DFT results

Within rev-vdW-DF2, Ru(cod)(CO)2 adsorbed on Ru(0001) (cod: 1,5-cyclooctadiene) is found to have a shortest bond between an Ru atom of the adsorbate and an Ru atom of the surface of 2.62 angstrom, a shortest adsorbate-to-substrate C–Ru bond distance of 2.10 angstrom, a shortest adsorbate-to-substrate O–Ru bond distance of 2.15 angstrom, a length of the longest Ru-C bond within the adsorbed species of 2.28 angstrom, a maximum C-C bond length within the adsorbate of 1.54 angstrom and a length of the longest C-O bond within the adsorbed species of 1.27 angstrom.